First-principles data

Task: estimate the transition-state theory on optB88-vdW//r²SCAN+rVV10 (no better than guessing on published processes) result for the initial uptake of bis(cyclopentadienyl)dihydridomolybdenum after the inhibitor acetylacetone (enol) (100 Pa; a layer with a one-molecule gap in each cell wherever it stays) on pristine Mo(110) compared to a-SiO2 with a surface OH density of 4.1 per nm² (precursor partial pressure 10 Pa) (remark: r2SCAN+rVV10 missed its lab check on sticking probabilities; first steps on ideal surfaces, not a film's selectivity; one patch of a glass that a learned potential made; the limits are for a further step that takes 1 s or no time; the slab has a lower form; this approach missed its lab check on selectivity; uptake on Mo(110) may be too high; uptake on SiO2 may be too high).
Answer: lower bound on the base-10 logarithm of the uptake rate on Mo(110) relative to SiO2 at 150 °C -18.5, lower bound on the base-10 logarithm of the uptake rate on Mo(110) relative to SiO2 at 250 °C -14.8, upper limit of log10 of the uptake rate on Mo(110) over that on SiO2 at 150 °C -15.6 and upper limit of log10 of the uptake rate on Mo(110) over that on SiO2 at 250 °C -12.7